Task: estimate the r2SCAN meta-GGA result for a (112̄0)-oriented surface of O3-type NaFeO₂ (t_film = 7.6 Å) (remark: not the ground state).
Answer: total magnetic moment per atom 1.05 μ_B/atom

Q: What does GGA-PBE give for the (110) surface of Fe2RhCo (P4/mmm) (8.2 Å film)?
A: The total magnetic moment per atom is 2.14 μ_B/atom.